{"formula": "adsorbate-free Mo(110) paired with beta-Si3N4(0001) having 6.0 OH and 6.0 NH per square nanometre", "case": "initial uptake of MoCl5 after the inhibitor aniline (100 Pa; a full layer wherever it stays), under 10 Pa of precursor", "xc": "transition-state theory on rev-vdW-DF2//r2SCAN+rVV10 (no better than guessing on published processes)", "remark": "this method missed its lab check on sticking probabilities; first steps on ideal surfaces, not a film's selectivity; the limits are for a further step that takes 1 s or no time; the slab has a lower form; this approach missed its lab check on selectivity; uptake on hydroxylated Si3N4 may be too high", "lower limit of log10 of the uptake rate on Mo(110) over that on hydroxylated Si3N4 (250 °C)": 3.6, "upper limit of log10 of the uptake rate on Mo(110) over that on hydroxylated Si3N4 (250 °C)": 6.5}